Relaxed structures from a DFT study of these cases:
- an O vacancy with added 2 H near the interface of SiO2 on Si(001) (model 2)
- an O vacancy near the interface of SiO2 on Si(001) (model 2)

They can include metastable forms and reference structures, such as a clean host or a free molecule. Learned potentials proposed many of the starting structures, and made any amorphous part.

A periodic cell (H8O83Si167, net moment 2 μB), relaxed in r2SCAN:
258
Lattice="12.1738 0 0 0 12.1738 0 0.0833 -0.0539 29.9199" pbc="T T T"
H 12.106 8.177 0.051
Si 9.052 6.947 0.206
Si 7.035 10.747 0.548
Si 4.095 5.237 0.658
O 7.835 7.934 0.654
Si 0.926 0.411 0.809
O 8.58 5.575 0.925
O 3.843 6.788 1.045
H 3.513 1.227 1.103
Si 10.043 3.008 1.079
Si 11.146 7.754 1.086
O 2.031 11.419 1.128
Si 4.899 1.753 1.206
Si 0.006 4.092 1.214
Si 10.903 11.647 1.255
Si 7.303 8.839 1.936
O 2.964 9.093 1.869
Si 6.133 0.052 2.207
Si 8.715 4.588 2.225
Si 1.117 2.333 2.292
Si 4.724 3.752 2.36
Si 3.52 7.644 2.399
Si 2.496 10.559 2.44
Si 9.9 1.151 2.469
Si 12.035 6.065 2.454
Si 10.975 9.655 2.457
Si 6.72 4.272 3.527
Si 5.566 7.999 3.494
Si 7.91 0.666 3.627
Si 9.014 9.189 3.614
Si 4.333 11.493 3.6
Si 2.94 3.005 3.668
Si 1.775 6.674 3.692
Si 10.252 5.459 3.812
Si 0.617 10.223 3.815
Si 11.625 1.814 3.862
Si 6.107 6.127 4.887
Si 3.653 1.159 4.959
Si 7.286 2.48 4.983
Si 2.371 4.838 5.039
Si 9.616 7.351 5.035
Si 4.915 9.714 5.004
Si 8.467 10.998 5.006
Si 10.95 3.656 5.146
Si 0.021 12.107 5.114
Si 1.197 8.428 5.153
Si 5.459 1.828 6.333
Si 4.267 5.481 6.298
Si 1.864 0.569 6.399
Si 9.09 3.038 6.415
Si 7.832 6.709 6.396
Si 11.475 7.892 6.421
Si 3.075 9.096 6.385
Si 6.678 10.367 6.393
Si 10.307 11.548 6.391
Si 0.594 4.273 6.473
Si 6.07 0.02 7.729
Si 4.846 3.651 7.7
Si 3.652 7.278 7.728
Si 2.446 10.924 7.748
Si 9.715 1.202 7.755
Si 1.219 2.4 7.759
Si 8.476 4.876 7.751
Si 12.116 6.092 7.802
Si 7.253 8.541 7.758
Si 10.903 9.736 7.764
Si 7.899 0.593 9.105
Si 11.557 1.791 9.117
Si 3.028 3.043 9.108
Si 6.657 4.235 9.095
Si 10.294 5.467 9.142
Si 1.803 6.727 9.102
Si 5.433 7.928 9.114
Si 9.08 9.132 9.118
Si 0.582 10.35 9.091
Si 4.25 11.582 9.089
Si 2.398 4.888 10.443
Si 6.059 6.083 10.423
Si 3.625 1.2 10.476
Si 7.269 2.397 10.463
Si 10.918 3.615 10.467
Si 9.695 7.321 10.473
Si 1.18 8.554 10.474
Si 4.826 9.779 10.462
Si 8.507 10.961 10.49
Si 12.165 12.144 10.506
Si 5.449 1.78 11.835
Si 9.096 2.976 11.824
Si 0.562 4.296 11.8
Si 4.244 5.486 11.778
Si 7.865 6.688 11.792
Si 11.511 7.961 11.836
Si 2.986 9.222 11.826
Si 6.652 10.387 11.808
Si 1.819 0.584 11.879
Si 10.343 11.526 11.884
Si 1.224 2.481 13.13
Si 4.869 3.647 13.125
Si 8.48 4.839 13.107
Si 3.619 7.356 13.06
Si 7.255 8.551 13.1
Si 9.714 1.166 13.235
Si 12.063 6.122 13.155
Si 10.936 9.724 13.321
Si 6.02 12.141 13.258
Si 2.388 10.954 13.355
Si 1.785 6.769 14.355
Si 5.424 7.957 14.419
Si 11.588 1.898 14.48
Si 3.07 3.061 14.479
Si 6.696 4.213 14.486
Si 10.223 5.497 14.527
Si 7.864 0.537 14.602
Si 9.017 9.087 14.553
Si 4.251 11.509 14.742
Si 0.55 10.369 14.799
Si 2.491 4.998 15.667
Si 6.135 6.142 15.688
Si 10.998 3.73 15.835
Si 9.095 7.109 15.826
Si 3.72 1.325 15.935
Si 7.449 2.458 15.888
Si 0.074 0.259 16.005
Si 1.292 8.395 15.992
Si 8.301 10.805 15.97
Si 4.87 9.561 16.079
O 7.587 6.634 16.344
H 9.501 11.379 16.776
Si 0.592 4.727 17.019
Si 4.153 6.035 16.998
H 9.742 7.397 17.114
Si 5.602 1.999 17.192
Si 9.403 2.738 17.235
Si 12.039 6.967 17.16
Si 1.849 1.078 17.318
Si 3.281 8.257 17.284
Si 10.499 0.673 17.48
Si 6.724 9.913 17.517
O 5.322 3.34 18.067
H 2.158 0.02 18.315
O 6.009 0.845 18.256
Si 1.47 3.159 18.499
O 11.461 7.51 18.595
O 9.124 3.505 18.68
Si 4.308 4.44 18.679
O 10.513 10.031 18.744
O 3.064 8.557 18.892
O 2.91 3.703 19.048
Si 6.032 11.587 18.987
Si 7.385 8.411 19.337
Si 10.736 11.536 19.346
O 8.973 8.006 19.397
Si 10.502 8.545 19.388
O 6.44 7.082 19.498
O 4.563 11.334 19.631
O 0.547 2.97 19.812
O 0.071 11.634 19.948
O 4.957 4.965 20.061
O 7.082 11.632 20.221
Si 8.968 3.155 20.257
O 8.084 1.818 20.415
Si 3.034 8.331 20.499
H 7.11 9.211 20.549
Si 5.502 6.37 20.63
O 9.689 11.837 20.554
O 11.17 8.714 20.847
O 2.458 0.08 20.908
Si 8.245 0.297 20.949
O 10.388 2.813 20.936
O 8.285 4.388 21.049
O 4.223 7.319 20.956
O 1.569 7.823 20.963
Si 3.739 11.26 21.015
Si 11.968 2.762 21.21
O 3.26 9.74 21.238
Si 0.882 12.129 21.26
Si 0.121 7.91 21.689
O 0.262 1.339 21.805
O 11.728 6.401 21.796
O 6.38 5.969 21.938
O 0.14 3.881 22.302
Si 7.35 4.725 22.337
O 4.675 11.656 22.265
H 8.1 0.223 22.405
O 0.767 11.036 22.415
O 6.548 3.366 22.731
Si 12.008 5.316 22.949
O 0.176 8.639 23.143
O 8.218 5.144 23.642
Si 0.097 10.195 23.595
O 1.138 5.819 23.737
Si 4.632 -0.032 23.802
O 4.954 1.543 23.795
O 10.747 10.714 23.797
O 10.791 5.312 23.994
Si 6.112 2.611 24.099
O 3.161 11.845 24.413
Si 9.441 4.748 24.633
O 9.607 3.137 24.736
O 5.739 11.4 24.7
O 7.36 1.838 24.801
O 8.229 10.598 24.776
O 0.978 10.429 24.942
O 3.238 5.179 24.99
O 5.592 6.343 24.951
O 6.319 8.865 24.964
Si 9.749 11.062 25.025
O 5.512 3.728 25.089
O 9.68 0.504 25.229
Si 1.66 5.396 25.191
Si 8.857 1.886 25.431
Si 6.756 10.364 25.379
Si 4.743 5.075 25.491
Si 2.41 10.941 25.517
O 0.966 3.975 25.6
Si 6.053 7.578 25.884
O 3.342 9.68 25.916
O 9.232 5.408 26.1
O 1.322 6.607 26.216
O 10.324 10.151 26.228
O 2.916 2.469 26.544
O 7.402 7.212 26.693
O 0.461 1.541 26.802
Si 1.374 2.905 26.756
O 2.179 11.753 26.895
O 8.762 2.208 27.011
O 4.885 7.88 26.962
O 6.715 10.496 27.012
O 4.722 5.141 27.108
H 3.618 2.636 27.181
Si 8.287 5.995 27.275
Si 3.758 8.969 27.318
O 12.043 8.491 27.504
Si 1.114 7.419 27.605
Si 11.148 9.86 27.575
Si 0.917 0.224 27.666
O 7.3 4.795 27.762
O 12.024 11.199 27.848
O 2.45 8.275 27.964
O 5.427 2.899 28.071
O 1.126 3.681 28.137
Si 5.763 4.493 28.146
O 5.52 0.273 28.253
O 4.445 10.03 28.345
Si 5.857 10.848 28.372
O 9.283 0.14 28.488
Si 8.872 1.707 28.527
O 9.148 6.579 28.521
O 0.917 6.267 28.744
O 10.02 9.777 28.764
Si 5.862 1.657 29.032
O 1.27 0.75 29.161
O 7.455 1.808 29.293
Si 1.3 4.77 29.297
O 9.87 2.644 29.387
O 5.479 5.114 29.602
Si 9.399 11.085 29.579
O 2.873 4.696 29.744

A periodic cell (H8O83Si167, charge -1, net moment 1 μB), relaxed in r2SCAN:
258
Lattice="12.1738 0 0 0 12.1738 0 0.0833 -0.0539 29.9199" pbc="T T T"
H 12.09 8.176 0.051
Si 9.048 6.953 0.22
Si 7.018 10.754 0.545
Si 4.085 5.247 0.672
O 7.835 7.947 0.657
Si 0.923 0.416 0.813
O 8.565 5.578 0.925
H 3.508 1.244 1.092
Si 10.042 3.019 1.085
O 3.825 6.796 1.057
Si 11.141 7.759 1.099
O 2.029 11.426 1.136
Si 4.895 1.764 1.216
Si 0.003 4.103 1.226
Si 10.898 11.652 1.254
Si 7.297 8.849 1.945
O 2.962 9.105 1.876
Si 6.126 0.058 2.216
Si 8.711 4.595 2.234
Si 1.116 2.339 2.298
Si 4.717 3.761 2.372
Si 3.515 7.657 2.415
Si 9.898 1.159 2.472
Si 12.034 6.073 2.469
Si 10.972 9.665 2.463
Si 2.492 10.569 2.454
Si 6.717 4.282 3.535
Si 5.564 8.009 3.502
Si 7.907 0.675 3.633
Si 9.008 9.2 3.62
Si 4.328 11.506 3.616
Si 2.937 3.009 3.683
Si 1.773 6.684 3.71
Si 10.244 5.469 3.819
Si 0.613 10.232 3.827
Si 11.621 1.822 3.871
Si 6.099 6.136 4.892
Si 3.654 1.171 4.98
Si 7.282 2.49 4.989
Si 9.617 7.362 5.042
Si 4.912 9.721 5.013
Si 8.467 11.008 5.014
Si 2.367 4.844 5.053
Si 0.022 12.116 5.13
Si 10.941 3.666 5.156
Si 1.19 8.439 5.17
Si 4.262 5.493 6.312
Si 1.864 0.576 6.421
Si 5.461 1.844 6.356
Si 9.083 3.046 6.43
Si 7.83 6.718 6.401
Si 11.47 7.901 6.44
Si 3.072 9.105 6.4
Si 6.678 10.375 6.401
Si 10.307 11.558 6.407
Si 0.586 4.278 6.488
Si 6.072 0.025 7.742
Si 4.844 3.674 7.726
Si 3.645 7.285 7.747
Si 9.714 1.212 7.771
Si 1.213 2.406 7.777
Si 8.474 4.89 7.765
Si 12.112 6.102 7.817
Si 7.256 8.55 7.768
Si 10.901 9.746 7.781
Si 2.444 10.927 7.772
Si 7.899 0.591 9.119
Si 11.553 1.798 9.141
Si 3.022 3.057 9.123
Si 6.658 4.263 9.122
Si 1.796 6.74 9.121
Si 5.435 7.937 9.125
Si 9.079 9.142 9.138
Si 0.575 10.359 9.112
Si 4.258 11.583 9.107
Si 10.29 5.481 9.158
Si 3.62 1.206 10.48
Si 7.261 2.401 10.46
Si 10.916 3.631 10.483
Si 2.387 4.901 10.462
Si 6.068 6.117 10.463
Si 9.696 7.334 10.501
Si 1.169 8.563 10.499
Si 4.844 9.779 10.483
Si 8.512 10.968 10.52
Si 12.158 12.146 10.537
Si 5.444 1.782 11.836
Si 9.085 2.98 11.816
Si 0.552 4.313 11.834
Si 4.234 5.504 11.791
Si 2.987 9.234 11.828
Si 1.822 0.589 11.892
Si 7.876 6.736 11.851
Si 11.506 7.966 11.875
Si 6.668 10.382 11.85
Si 10.344 11.521 11.93
Si 1.214 2.481 13.141
Si 4.844 3.645 13.117
Si 8.445 4.827 13.099
Si 3.605 7.376 13.069
Si 9.699 1.186 13.239
Si 12.03 6.125 13.206
Si 7.318 8.603 13.219
Si 6.01 12.148 13.268
Si 10.947 9.716 13.381
Si 2.41 10.963 13.36
Si 1.779 6.793 14.388
Si 5.414 7.986 14.426
Si 11.578 1.896 14.488
Si 3.06 3.058 14.485
Si 6.654 4.221 14.474
Si 10.144 5.473 14.541
Si 7.849 0.548 14.6
Si 9.087 9.148 14.75
Si 0.597 10.373 14.809
Si 4.257 11.518 14.77
Si 2.483 4.994 15.664
Si 6.07 6.143 15.664
Si 7.381 2.462 15.863
Si 10.96 3.712 15.861
Si 9.043 7.061 15.934
Si 12.161 0.216 16.009
Si 3.66 1.322 15.959
H 11.194 7.075 16.024
Si 1.442 8.46 16.046
Si 4.977 9.598 16.113
Si 8.512 11.026 16.14
O 7.487 6.652 16.347
Si 0.583 4.731 17.009
Si 4.133 6.033 17.005
Si 10.114 0.307 17.212
Si 5.556 1.993 17.21
Si 9.349 2.617 17.194
Si 12.163 7.029 17.169
Si 1.766 1.08 17.332
H 9.572 7.096 17.299
Si 3.405 8.297 17.321
Si 6.839 9.99 17.541
O 5.302 3.337 18.093
H 2.131 0.04 18.325
O 5.986 0.859 18.291
Si 1.447 3.182 18.512
O 11.446 7.453 18.578
O 9.129 3.324 18.684
Si 4.293 4.449 18.688
O 10.556 9.959 18.712
O 3.11 8.554 18.931
Si 6.002 11.591 19.008
O 2.893 3.711 19.067
Si 10.645 11.504 19.235
Si 7.41 8.442 19.362
Si 10.521 8.495 19.39
O 6.434 7.126 19.489
O 8.984 7.992 19.472
O 4.51 11.307 19.595
O 0.511 3 19.822
O 12.14 11.786 19.828
O 4.952 4.991 20.061
Si 8.956 3.08 20.273
O 6.973 11.637 20.307
O 8.051 1.774 20.521
Si 3.061 8.328 20.534
O 9.609 11.757 20.468
Si 5.522 6.389 20.627
H 7.125 9.22 20.587
O 2.388 0.041 20.833
O 11.212 8.69 20.835
Si 8.21 0.232 20.981
O 10.372 2.763 20.971
O 8.287 4.357 21.013
O 4.255 7.332 21.008
O 1.6 7.797 20.988
Si 3.694 11.264 20.984
Si 11.954 2.754 21.227
Si 0.808 12.128 21.172
O 3.259 9.741 21.279
Si 0.144 7.889 21.697
O 0.271 1.335 21.81
O 11.742 6.384 21.805
O 6.424 5.978 21.915
O 4.617 11.734 22.218
O 0.115 3.863 22.332
Si 7.379 4.725 22.312
O 0.652 10.976 22.267
H 8.153 0.104 22.439
O 6.559 3.387 22.737
Si 12.018 5.309 22.968
O 0.173 8.624 23.151
Si 0.067 10.198 23.535
O 8.264 5.15 23.605
O 1.165 5.805 23.731
Si 4.621 -0.002 23.768
O 4.968 1.568 23.796
O 10.72 10.712 23.771
O 10.82 5.333 24.035
Si 6.128 2.628 24.103
O 3.157 11.887 24.396
Si 9.454 4.764 24.638
O 5.728 11.389 24.629
O 9.621 3.152 24.744
O 7.377 1.847 24.795
O 8.221 10.625 24.767
O 5.609 6.35 24.949
O 0.97 10.494 24.853
O 3.254 5.186 25.002
O 6.335 8.87 24.952
Si 9.745 11.072 25.014
O 5.531 3.739 25.103
O 9.696 0.515 25.22
Si 1.674 5.399 25.195
Si 8.871 1.897 25.433
Si 6.744 10.381 25.353
Si 4.76 5.086 25.501
Si 2.392 10.97 25.479
O 0.981 3.978 25.603
Si 6.053 7.593 25.881
O 3.308 9.696 25.877
O 9.208 5.428 26.095
O 1.32 6.614 26.21
O 10.323 10.156 26.21
O 2.915 2.474 26.579
O 7.386 7.228 26.717
O 0.454 1.555 26.806
Si 1.373 2.915 26.774
O 4.863 7.908 26.929
O 2.155 11.759 26.866
O 8.773 2.214 27.01
O 6.687 10.532 26.981
O 4.736 5.166 27.115
H 3.617 2.654 27.214
Si 8.279 6.01 27.289
Si 3.737 8.999 27.285
O 12.032 8.499 27.49
Si 1.106 7.43 27.598
Si 11.134 9.867 27.568
Si 0.906 0.23 27.662
O 7.301 4.805 27.778
O 12.011 11.206 27.833
O 2.437 8.3 27.941
O 5.417 2.921 28.084
O 1.107 3.699 28.144
O 5.512 0.3 28.246
Si 5.763 4.512 28.165
O 4.423 10.065 28.304
Si 5.844 10.873 28.358
O 9.271 0.145 28.486
Si 8.873 1.716 28.531
O 9.149 6.591 28.527
O 0.918 6.282 28.739
O 10.005 9.787 28.75
Si 5.857 1.675 29.043
O 1.271 0.742 29.157
O 7.452 1.831 29.286
Si 1.295 4.785 29.308
O 9.877 2.646 29.387
O 5.474 5.138 29.615
Si 9.387 11.09 29.583
O 2.873 4.71 29.735

A periodic cell (H8O83Si167), relaxed in r2SCAN:
258
Lattice="12.1738 0 0 0 12.1738 0 0.0833 -0.0539 29.9199" pbc="T T T"
H 12.104 8.186 0.059
Si 9.053 6.958 0.214
Si 7.018 10.755 0.541
Si 4.087 5.25 0.669
O 7.835 7.944 0.662
Si 0.923 0.416 0.811
O 8.582 5.586 0.931
H 3.511 1.241 1.112
Si 10.041 3.017 1.088
O 3.829 6.799 1.059
Si 11.146 7.764 1.095
O 2.028 11.429 1.142
Si 4.897 1.766 1.218
Si 0.004 4.105 1.223
Si 10.896 11.653 1.257
Si 7.296 8.851 1.94
O 2.962 9.106 1.887
Si 6.128 0.06 2.213
Si 8.712 4.599 2.233
Si 1.114 2.342 2.297
Si 4.718 3.764 2.373
Si 3.515 7.655 2.415
Si 9.899 1.159 2.478
Si 12.032 6.076 2.467
Si 10.973 9.666 2.466
Si 2.492 10.572 2.456
Si 6.717 4.285 3.539
Si 5.563 8.009 3.505
Si 7.906 0.676 3.636
Si 9.009 9.203 3.621
Si 4.331 11.506 3.616
Si 2.935 3.014 3.681
Si 1.77 6.684 3.709
Si 10.248 5.469 3.823
Si 0.613 10.234 3.829
Si 11.623 1.822 3.872
Si 6.103 6.139 4.901
Si 3.653 1.173 4.979
Si 7.283 2.491 4.996
Si 9.611 7.363 5.044
Si 4.912 9.723 5.016
Si 8.465 11.009 5.017
Si 2.365 4.846 5.054
Si 0.022 12.118 5.13
Si 10.946 3.664 5.157
Si 1.192 8.44 5.168
Si 4.262 5.492 6.312
Si 1.865 0.576 6.419
Si 5.46 1.845 6.356
Si 9.088 3.048 6.431
Si 7.83 6.722 6.409
Si 11.469 7.904 6.433
Si 3.072 9.105 6.4
Si 6.677 10.375 6.404
Si 10.305 11.56 6.404
Si 0.587 4.281 6.488
Si 6.071 0.026 7.742
Si 4.846 3.674 7.725
Si 3.648 7.287 7.746
Si 9.715 1.211 7.773
Si 1.216 2.408 7.777
Si 8.474 4.89 7.767
Si 12.109 6.104 7.815
Si 7.254 8.552 7.774
Si 10.898 9.747 7.779
Si 2.447 10.928 7.771
Si 7.899 0.594 9.12
Si 11.556 1.798 9.142
Si 3.023 3.057 9.125
Si 6.659 4.263 9.123
Si 1.794 6.739 9.118
Si 5.434 7.937 9.129
Si 9.079 9.143 9.14
Si 0.575 10.357 9.108
Si 4.258 11.584 9.109
Si 10.29 5.482 9.16
Si 3.623 1.207 10.481
Si 7.262 2.403 10.463
Si 10.918 3.631 10.481
Si 2.387 4.902 10.462
Si 6.07 6.117 10.466
Si 9.695 7.335 10.5
Si 1.169 8.563 10.494
Si 4.842 9.78 10.487
Si 8.511 10.969 10.52
Si 12.162 12.144 10.532
Si 5.446 1.783 11.836
Si 9.087 2.98 11.815
Si 0.552 4.312 11.832
Si 4.235 5.505 11.791
Si 2.985 9.235 11.828
Si 1.825 0.589 11.891
Si 7.876 6.737 11.852
Si 11.506 7.964 11.871
Si 6.668 10.382 11.851
Si 10.347 11.521 11.926
Si 1.215 2.481 13.141
Si 4.843 3.646 13.115
Si 8.446 4.827 13.099
Si 3.605 7.377 13.068
Si 9.702 1.186 13.237
Si 12.031 6.125 13.205
Si 7.317 8.603 13.219
Si 6.012 12.148 13.267
Si 10.948 9.714 13.381
Si 2.411 10.963 13.365
Si 1.78 6.792 14.386
Si 5.413 7.988 14.425
Si 11.58 1.895 14.488
Si 3.059 3.058 14.484
Si 6.655 4.22 14.471
Si 10.145 5.472 14.54
Si 7.853 0.546 14.596
Si 9.086 9.149 14.749
Si 0.596 10.372 14.812
Si 4.261 11.519 14.77
Si 2.485 4.996 15.661
Si 6.068 6.142 15.661
Si 7.384 2.46 15.858
Si 10.963 3.711 15.858
Si 9.044 7.061 15.931
Si 12.159 0.214 16.008
Si 3.659 1.322 15.959
H 11.195 7.071 16.018
Si 1.442 8.457 16.043
Si 4.977 9.598 16.114
Si 8.511 11.025 16.14
O 7.487 6.653 16.336
Si 0.588 4.728 17.009
Si 4.132 6.034 17.004
Si 10.114 0.304 17.212
Si 5.559 1.993 17.208
Si 9.35 2.617 17.194
Si 12.16 7.026 17.167
Si 1.765 1.073 17.332
H 9.574 7.093 17.294
Si 3.403 8.3 17.322
Si 6.838 9.99 17.542
O 5.314 3.347 18.076
H 2.13 0.024 18.316
O 5.984 0.858 18.286
Si 1.449 3.176 18.515
O 11.443 7.454 18.571
O 9.126 3.329 18.676
Si 4.299 4.446 18.685
O 10.552 9.957 18.709
O 3.11 8.553 18.929
Si 5.999 11.592 19.01
O 2.903 3.698 19.052
Si 10.643 11.499 19.239
Si 7.408 8.437 19.364
Si 10.518 8.493 19.389
O 6.429 7.125 19.485
O 8.982 7.987 19.462
O 4.508 11.309 19.592
O 0.519 3.002 19.826
O 12.14 11.785 19.823
O 4.954 4.988 20.057
Si 8.954 3.081 20.268
O 6.973 11.636 20.305
O 8.05 1.774 20.506
Si 3.06 8.327 20.535
O 9.606 11.756 20.467
Si 5.52 6.387 20.627
H 7.127 9.221 20.584
O 2.385 0.038 20.828
O 11.208 8.687 20.832
Si 8.209 0.236 20.98
O 10.373 2.757 20.954
O 8.289 4.356 21.012
O 4.251 7.327 21.003
O 1.596 7.8 20.982
Si 3.693 11.264 20.984
Si 11.953 2.752 21.228
Si 0.806 12.126 21.171
O 3.262 9.74 21.276
Si 0.142 7.888 21.697
O 0.269 1.332 21.807
O 11.743 6.381 21.802
O 6.425 5.977 21.912
O 4.615 11.736 22.217
O 0.104 3.86 22.335
Si 7.38 4.724 22.312
O 0.648 10.972 22.263
H 8.151 0.115 22.438
O 6.561 3.386 22.736
Si 12.016 5.308 22.968
O 0.169 8.623 23.15
Si 0.064 10.197 23.535
O 8.264 5.151 23.604
O 1.166 5.801 23.73
Si 4.62 0 23.768
O 4.967 1.569 23.796
O 10.719 10.713 23.774
O 10.82 5.338 24.037
Si 6.129 2.629 24.103
O 3.156 11.887 24.396
Si 9.454 4.766 24.637
O 5.727 11.39 24.629
O 9.621 3.155 24.748
O 7.377 1.847 24.796
O 8.221 10.628 24.774
O 5.607 6.351 24.949
O 0.969 10.492 24.852
O 3.253 5.183 25.008
O 6.334 8.873 24.956
Si 9.745 11.075 25.016
O 5.534 3.74 25.104
O 9.697 0.518 25.226
Si 1.672 5.396 25.195
Si 8.871 1.899 25.434
Si 6.742 10.383 25.353
Si 4.76 5.086 25.5
Si 2.391 10.969 25.477
O 0.977 3.976 25.606
Si 6.051 7.593 25.882
O 3.307 9.697 25.879
O 9.207 5.431 26.095
O 1.316 6.611 26.211
O 10.324 10.161 26.215
O 2.911 2.465 26.577
O 7.381 7.229 26.723
O 0.448 1.554 26.813
Si 1.37 2.912 26.772
O 4.861 7.907 26.931
O 2.151 11.758 26.866
O 8.768 2.216 27.013
O 6.683 10.537 26.984
O 4.739 5.166 27.116
H 3.615 2.653 27.206
Si 8.279 6.012 27.287
Si 3.734 8.996 27.285
O 12.028 8.496 27.496
Si 1.104 7.428 27.596
Si 11.135 9.866 27.57
Si 0.905 0.228 27.662
O 7.308 4.806 27.786
O 12.012 11.204 27.848
O 2.434 8.297 27.943
O 5.421 2.922 28.088
O 1.113 3.696 28.146
Si 5.767 4.513 28.163
O 5.501 0.298 28.259
O 4.418 10.06 28.31
Si 5.834 10.871 28.355
O 9.279 0.149 28.491
Si 8.87 1.717 28.531
O 9.151 6.595 28.527
O 0.918 6.282 28.743
O 10.006 9.785 28.756
Si 5.856 1.675 29.043
O 1.273 0.742 29.159
O 7.451 1.818 29.293
Si 1.297 4.786 29.303
O 9.867 2.651 29.396
O 5.476 5.135 29.617
Si 9.388 11.09 29.579
O 2.87 4.708 29.748
